Simulation summary

hydroxylated monoclinic ZrO2(-111) surface (4.5 bridging OH/nm²), surface Zr atom (bonded to 6 O, and to Cl of the adsorbate; 1.7 Å below the adsorbate-free surface's top heavy atom) beside reacted Cl2 (split into Cl (on Zr) and ClHO (with OH from the slab, on Zr)), at a coverage of 0.75/nm² by PBEsol ΔSCF on r2SCAN+rVV10 geometries (remark: its lab check passed, but had no case like this; its calibration, in a metal, may not carry over; other products may be lower; less sure for a transition metal in a compound) → Zr 3d5/2 XPS binding energy referred to the vacuum level of the surface before adsorption and calibrated to a single measured peak 185.84 eV